Computed values

EAM (force field) predicts that Cu2AgCo in P4/mmm, No. 123 has a VRH shear modulus G of 38.07 GPa, an E_Hill of 103.1 GPa, an elastic tensor component C11 of 172.4 GPa, an elastic tensor component C12 of 64.98 GPa, an elastic tensor component C13 of 107.8 GPa and an elastic tensor component C33 of 160.1 GPa.

DFT-PBE predicts that a neutral Se-site vacancy (V(Se)) (site 4 of 6) in a sheet of BiSb3Se6 (20-atom cell) has a calculated energy separation between the highest filled and lowest empty states of 0.000 eV.

DFT (r2SCAN) gives a thin film exposing the (001) face of Sn4Au (about 10 Å thick, with Pb for the outermost Sn) a N(E) within ~0.2 eV of EF of 0.458 states/eV per atom.

DFT (LDA) gives Pd2LaAs2 in Fmmm, No. 69 a calculated Eg of 0.00 eV. When Pd2LaAs2 (collapsed 122 structure) is measured, the band gap is 0 eV (a metal, no gap).